First-principles data

| Formula | Symmetry | Theory | Remark | Bulk-to-shear modulus ratio | Longitudinal wave velocity [km s⁻¹] | S-wave velocity VS [km s⁻¹] | Debye sound velocity vD [km s⁻¹] | Debye characteristic temperature [K] | Minimum lattice contribution to the thermal conductivity [W/m-K] |
|---|---|---|---|---|---|---|---|---|---|
| ordered Sr₀.₅Ca₀.₅PtGa | P3̄m1 | r2SCAN | metallic, and in good metals electrons carry most of the heat | 3.33 | 3.40 | 1.57 | 1.77 | 187 | 0.46 |